Calculated properties

PET-MAD-S 1.6 (machine-learned potential) run on Li4Rh2HgSi (R3m), point defect In_Si, 1 in every 4 substituted finished: substitution energy = 0.60 eV